Simulation summary

CsFe$_2$F$_7$ in P4/mmm was studied in r²SCAN+U fit to orders, Monte Carlo, where its T_N (fit to magnetic configurations) equals 296 K.
Within PBE, CrV$_3$N$_4$ in P-6m2 (without spin polarization) is found to have a crystallographic density D$_x$ of 6.40 g/cc, an E$_{coh}$ of 6.16 eV per atom and a total DOS at the Fermi energy of 0.33 per eV per atom.
PbSnO$_3$ in R3m was studied in r²SCANh, where its heat of formation equals -1.55 eV per atom.
Pu$_3$PbB in Pm-3m was studied in r²SCAN, where its average volume per atom equals 24.9 Å^3/atom.